1. (110) face of bare tantalum, ordered monolayer of the alkyne C10H18 (R-C≡CH → RCC* + ½ H2, R = octyl), coverage 4.35 molecules nm⁻², 1 per surface cell: optB88-vdW on rev-vdW-DF2 geometries (remark: not checked against measurements) ΔE_rxn per molecule (vs uncoated surface + gas, negative if favourable) -4.66 eV